PBE run on CsS2O6 (Fd-3m) finished: D(E) averaged from about 0.4 eV below to about 0.4 eV above EF = 0.063 states/eV per atom
r2SCAN+D3(BJ) run on MoSe8TiW2 (Pmm2), pressure: 0.5 GPa finished: D(E) averaged from about 0.4 eV below to about 0.4 eV above EF = 0.244 states/eV per atom